| crystal | system | functional | remark | result |
|---|---|---|---|---|
| As2Se3 in non-crystalline form | one He atom, single-cell bottleneck, center-to-nearest-atom distance 2.47 Å in the pristine glass, closest approach 2.77 Å between He and As, evaluated at the transition state | r2SCAN+rVV10 | a learned potential made the glass | rigid-host harmonic ω_max of the guest 350 cm^-1; 2nd highest harmonic vibrational wavenumber of the guest in the rigid glass 240 cm^-1 |
| GeS2 in non-crystalline form | one HF molecule, single-cell bottleneck, center-to-nearest-atom distance 3.3 Å in the pristine glass, closest approach 2.70 Å between H and S, evaluated at the transition state | r2SCAN+rVV10 | a learned potential made the glass | rigid-host harmonic ω_max of the guest 3950 cm^-1; 2nd highest harmonic vibrational wavenumber of the guest in the rigid glass 230 cm^-1; 3rd highest harmonic frequency of the guest (host atoms fixed) 100 cm^-1; rigid-host harmonic frequency ω of guest mode 4 (in descending order of frequency) 60 cm^-1; rigid-host harmonic frequency ω of guest mode 5 (in descending order of frequency) 30 cm^-1 |
| GeSe in non-crystalline form | one H2O molecule, single-cell bottleneck, center-to-nearest-atom distance 2.07 Å in the pristine glass, closest approach 2.00 Å between H and Se, evaluated at the transition state | r2SCAN+rVV10 | a learned potential made the glass; bonds of the glass change; what the saddle joins is unconfirmed; the barrier is only a lower bound for its path; a lower path may be missing | rigid-host harmonic ω_max of the guest 3410 cm^-1; 2nd highest harmonic vibrational wavenumber of the guest in the rigid glass 2860 cm^-1; 3rd highest harmonic frequency of the guest (host atoms fixed) 1480 cm^-1; rigid-host harmonic frequency ω of guest mode 4 (in descending order of frequency) 770 cm^-1; rigid-host harmonic frequency ω of guest mode 5 (in descending order of frequency) 560 cm^-1; rigid-host harmonic frequency ω of guest mode 6 (in descending order of frequency) 410 cm^-1 |
| GeSe2 in non-crystalline form | one Ne atom, static geometry at the minimum-energy site of one simulation cell, centre 3.36 Å from the closest atom of the guest-free glass, closest contact Ne···Se = 3.37 Å | r2SCAN+rVV10 | a learned potential made the glass | rigid-host harmonic ω_max of the guest 70 cm^-1; 2nd highest harmonic vibrational wavenumber of the guest in the rigid glass 50 cm^-1; 3rd highest harmonic frequency of the guest (host atoms fixed) 40 cm^-1 |
| amorphous GeO2 | one He atom, at one cell's bottleneck, in a ring of 7 Ge and 7 O atoms, centred 1.95 Å from the nearest atom of the undisturbed glass, closest contact He to O 2.32 Å, at the transition state | r2SCAN+rVV10 | a learned potential made the glass | rigid-host harmonic ω_max of the guest 460 cm^-1; 2nd highest harmonic vibrational wavenumber of the guest in the rigid glass 390 cm^-1 |
| amorphous Si40O70 cell representing SiOₓ at x = 1.75 | one NH3 molecule, at one cell's bottleneck, in a ring of 8 Si and 7 O atoms, centred 2.39 Å from the nearest atom of the undisturbed glass, closest contact H to O 1.98 Å, at the transition state | r2SCAN+rVV10 | the glass is a bond-switching model | rigid-host harmonic ω_max of the guest 3620 cm^-1; 2nd highest harmonic vibrational wavenumber of the guest in the rigid glass 3590 cm^-1; 3rd highest harmonic frequency of the guest (host atoms fixed) 3470 cm^-1; rigid-host harmonic frequency ω of guest mode 4 (in descending order of frequency) 1660 cm^-1; rigid-host harmonic frequency ω of guest mode 5 (in descending order of frequency) 1640 cm^-1; rigid-host harmonic frequency ω of guest mode 6 (in descending order of frequency) 1070 cm^-1 |
| Y2Si2O7 in non-crystalline form | one Ar atom, at one cell's bottleneck, in a ring of 3 Y, 3 Si and 6 O atoms, centred 1.81 Å from the nearest atom of the undisturbed glass, closest contact Ar to O 2.54 Å, at the transition state | r2SCAN+rVV10 | a learned potential made the glass; bonds of the glass change | rigid-host harmonic ω_max of the guest 310 cm^-1; 2nd highest harmonic vibrational wavenumber of the guest in the rigid glass 220 cm^-1 |
| amorphous SnO2 | one H2O molecule, at one cell's lowest site, centred 1.99 Å from the nearest atom of the undisturbed glass, closest contact H to O 1.45 Å, at rest | r2SCAN+rVV10 | a learned potential made the glass; for the intact gas, which may also react with the glass | rigid-host harmonic ω_max of the guest 3070 cm^-1; 2nd highest harmonic vibrational wavenumber of the guest in the rigid glass 2620 cm^-1; 3rd highest harmonic frequency of the guest (host atoms fixed) 1660 cm^-1; rigid-host harmonic frequency ω of guest mode 4 (in descending order of frequency) 1160 cm^-1; rigid-host harmonic frequency ω of guest mode 5 (in descending order of frequency) 960 cm^-1; rigid-host harmonic frequency ω of guest mode 6 (in descending order of frequency) 840 cm^-1 |
| amorphous Si44O66 cell representing SiOₓ at x = 1.5 | one HF molecule, static geometry at the minimum-energy site of one simulation cell, centre 2.42 Å from the closest atom of the guest-free glass, closest contact H···O = 1.48 Å | r2SCAN+rVV10 | the glass is a bond-switching model | rigid-host harmonic ω_max of the guest 2890 cm^-1; 2nd highest harmonic vibrational wavenumber of the guest in the rigid glass 980 cm^-1; 3rd highest harmonic frequency of the guest (host atoms fixed) 810 cm^-1; rigid-host harmonic frequency ω of guest mode 4 (in descending order of frequency) 310 cm^-1; rigid-host harmonic frequency ω of guest mode 5 (in descending order of frequency) 170 cm^-1; rigid-host harmonic frequency ω of guest mode 6 (in descending order of frequency) 120 cm^-1 |
| ZrSiO4 in non-crystalline form | one Ne atom, static geometry at the minimum-energy site of one simulation cell, centre 2.82 Å from the closest atom of the guest-free glass, closest contact Ne···O = 2.83 Å | r2SCAN+rVV10 | a learned potential made the glass | rigid-host harmonic ω_max of the guest 100 cm^-1; 2nd highest harmonic vibrational wavenumber of the guest in the rigid glass 80 cm^-1; 3rd highest harmonic frequency of the guest (host atoms fixed) 50 cm^-1 |
| hydrogenated amorphous silicon, with 10% H (modelled as H12Si108) | one Ar atom, at one cell's bottleneck, in a ring of 11 Si atoms, centred 2.18 Å from the nearest atom of the undisturbed glass, closest contact Ar to Si 2.61 Å, at the transition state | r2SCAN+rVV10 | a learned potential made the glass | rigid-host harmonic ω_max of the guest 310 cm^-1; 2nd highest harmonic vibrational wavenumber of the guest in the rigid glass 260 cm^-1 |
| silicon-rich hydrogenated amorphous silicon nitride (SiN:H) with 13% H (modelled as Si52N56H16) | one He atom, at one cell's lowest site, centred 2.14 Å from the nearest atom of the undisturbed glass, closest contact He to H 2.16 Å, at rest | r2SCAN+rVV10 | the glass is a bond-switching model | rigid-host harmonic ω_max of the guest 280 cm^-1; 2nd highest harmonic vibrational wavenumber of the guest in the rigid glass 160 cm^-1; 3rd highest harmonic frequency of the guest (host atoms fixed) 110 cm^-1 |
| La2Si2O7 in non-crystalline form | one Ar atom, at one cell's bottleneck, in a ring of 2 La, 2 Si and 4 O atoms, centred 1.89 Å from the nearest atom of the undisturbed glass, closest contact Ar to O 2.49 Å, at the transition state | r2SCAN+rVV10 | a learned potential made the glass; bonds of the glass change | rigid-host harmonic ω_max of the guest 310 cm^-1; 2nd highest harmonic vibrational wavenumber of the guest in the rigid glass 260 cm^-1 |
| amorphous LaAlO3 | one Ne atom, at one cell's bottleneck, in a ring of 1 Al, 3 La and 4 O atoms, centred 1.43 Å from the nearest atom of the undisturbed glass, closest contact Ne to O 2.36 Å, at the transition state | r2SCAN+rVV10 | a learned potential made the glass; bonds of the glass change; the top is approximate, as no saddle converged | rigid-host harmonic ω_max of the guest 370 cm^-1; 2nd highest harmonic vibrational wavenumber of the guest in the rigid glass 240 cm^-1 |
| Na2Si2O5 in non-crystalline form | one He atom, at one cell's bottleneck, in a ring of 4 Na, 1 Si and 5 O atoms, centred 1.21 Å from the nearest atom of the undisturbed glass, closest contact He to Na 1.92 Å, at the transition state | r2SCAN+rVV10 | a learned potential made the glass; bonds of the glass change | rigid-host harmonic ω_max of the guest 630 cm^-1; 2nd highest harmonic vibrational wavenumber of the guest in the rigid glass 210 cm^-1 |
| Ga2O3 in non-crystalline form | one Ne atom, at one cell's bottleneck, in a ring of 4 Ga and 4 O atoms, centred 2.03 Å from the nearest atom of the undisturbed glass, closest contact Ne to O 2.20 Å, at the transition state | r2SCAN+rVV10 | a learned potential made the glass | rigid-host harmonic ω_max of the guest 420 cm^-1; 2nd highest harmonic vibrational wavenumber of the guest in the rigid glass 400 cm^-1 |
| amorphous SiO2 with one OH group to six Si (modelled as Si36O75H6) | one NO molecule, at one cell's bottleneck, in a ring of 6 Si and 6 O atoms, centred 1.96 Å from the nearest atom of the undisturbed glass, closest contact N to O 2.40 Å, at the transition state | r2SCAN+rVV10 | the glass is a bond-switching model; the search can miss sites where the gas takes an electron or reacts | rigid-host harmonic ω_max of the guest 1940 cm^-1; 2nd highest harmonic vibrational wavenumber of the guest in the rigid glass 310 cm^-1; 3rd highest harmonic frequency of the guest (host atoms fixed) 300 cm^-1; rigid-host harmonic frequency ω of guest mode 4 (in descending order of frequency) 250 cm^-1; rigid-host harmonic frequency ω of guest mode 5 (in descending order of frequency) 210 cm^-1 |
| Nb2O5 in non-crystalline form | one H2O molecule, static geometry at the minimum-energy site of one simulation cell, centre 2.34 Å from the closest atom of the guest-free glass, closest contact H···O = 1.72 Å | r2SCAN+rVV10 | a learned potential made the glass; for the intact gas, which may also react with the glass | rigid-host harmonic frequency ω of guest mode 7 (in descending order of frequency) 450 cm^-1; rigid-host harmonic frequency ω of guest mode 8 (in descending order of frequency) 220 cm^-1; rigid-host harmonic frequency ω of guest mode 9 (in descending order of frequency) 140 cm^-1 |